DFT results

Hf7Co6Cu2Sb8 (Imm2, No. 44) was studied in DFT-r2SCAN, where its total magnetic moment per atom equals 0.00 Bohr magnetons per atom.

MoAsO4 (Cc, No. 9) was studied in r2SCAN+U, where its theoretical smallest valence-to-conduction band separation at the same k-point equals 1.20 eV.

Within DFT-r2SCAN, ScIrH6 (R-3m, No. 166) is found to have an atomic volume of 7.6 Å3/atom.

Cu2Ga2O5 (P-1, No. 2) was studied in DFT-r2SCAN, where its atomic volume equals 10.7 Å3/atom.